Calculated properties

| formula | case | method | remark | core-level C 1s binding-energy shift (relative to C bonded to 2 H, N and C in gaseous Hf(NEtMe)4) [eV] |
|---|---|---|---|---|
| (101) surface of α-cristobalite SiO₂ with a single-silanol density of 4.9 nm⁻² | C atom (in C6H18HfN3; bonded to 2 H, N and C; one of 2 alike) of the adsorbed product of the step O-Hf(NEtMe)3* + NH3 → O-Hf(NH2)(NEtMe)2* + HNEtMe (earlier: Hf(NEtMe)4 binds at O-H and loses NEtMe as HNEtMe), coverage 0.61 per nm² | HSE06 ΔSCF on r²SCAN+rVV10 geometries | not checked against measurements; the product may have lower forms | -0.17 |